First-principles data

| Compound | Symmetry | Method | Elastic constant C44 [GPa] | Poisson's ratio (Hill average) | Vickers hardness (empirical estimate) [GPa] | Longitudinal speed of sound in a polycrystal [km/s] | Transverse speed of sound in a polycrystal [km/s] | Elastic Debye temperature [K] |
|---|---|---|---|---|---|---|---|---|
| In3P2Sb | P3m1 | PBEsol | 22.80 | 0.300 | 3.866 | 4.165 | 2.227 | 243.0 |